First-principles data

CdHgZnS3 (P21) / SG4 / calculated width of the largest electronic gap close to EF 0.788 eV / calculated highest occupied to lowest unoccupied eigenvalue gap 0.788 eV
TiPtSi (Pnma), neutral C interstitial, 24-atom cell, from the pure elements / optB88-vdW (remark: doubtful: it includes the strain energy of another functional's geometry) / defect formation energy 2.15 eV
Fe13Ge3 (Pm-3m, cubic), point defect Pt_Fe (site 1 of 4), 1-in-26 replacement / GAM / DOS within ~0.4 eV of EF 0.776 states/eV per atom / spin polarization around the Fermi energy -51.05 % / total spin magnetic moment of the cell 61.69 μ_B / maximum local spin moment 2.707 μ_B
AsS2 (C2, monoclinic), sheet, 1-layer / HSE06+D3 / electron band mass 0.92 m_e
Mo2CSi (P-6m2), neutral Si vacancy, 36-atom cell / r²SCAN+SOC / DOS within ~0.4 eV of EF 0.526 states/eV per atom
ZrCuGeAs (P4/nmm, tetragonal), (100) surface plane, 5.5 Å thick film / GGA-PBEsol / surface energy σ 1.74 J/m2
NiBi2F8 (C2/m, monoclinic), sheet, 1-layer / BEEF-vdW (remark: not the ground state) / ionization potential 7.66 eV
PtTe2 (C2/m, monoclinic), point defect Ga_Pt, 1-in-12 replacement / HSE06+D3(BJ) / DOS within ~0.4 eV of EF 0.171 states/eV per atom